Fe6ZrGe6 in P6/mmm, (11-20) face by r²SCAN → surface energy 1.57 J/m^2
Mo7TeF48 in Im-3m, (310) face by r²SCAN+rVV10 → surface energy 0.04 J/m^2
Ta4NbGe3 in I4/mcm, (112) surface by r²SCAN → surface energy 1.97 J/m^2
Cd7Hg16Mg8GeS32 in I-42m, (102) face by r²SCAN → surface energy 0.45 J/m^2
Ni3CuO6 in P-1, (-121) face by r²SCAN → surface energy 0.98 J/m^2
Ti4BeN2 in Cmcm, (001) surface by r²SCAN → surface energy 2.65 J/m^2
ScHgCsTe3 in Cmcm, (131) face by r²SCAN+rVV10 → surface energy 0.38 J/m^2
AlYC in Cmcm, (001) face by r²SCAN+D4 → surface energy 1.39 J/m^2
In2CdSe4 in I-42m, (102) face by r²SCAN → surface energy 0.46 J/m^2
AuV47N24 in Cm, (110) surface by r²SCAN → surface energy 2.75 J/m^2
Ga4GeC4 in P63mc, (0001) surface by r²SCAN → surface energy 0.47 J/m^2
ZnCu2SiTe3S in P1, (100) face by r²SCAN → surface energy 0.40 J/m^2
GaCo6Mn5 in Immm, (101) face by r²SCAN → surface energy 2.27 J/m^2
ZrNi4In in F-43m, (311) surface by r²SCAN → surface energy 2.00 J/m^2
CuZrSi in Pnma, (201) face by r²SCAN → surface energy 2.12 J/m^2
Sc4C3 in I-43d, (310) face by r²SCAN (remark: may be polar) → surface energy 1.95 J/m^2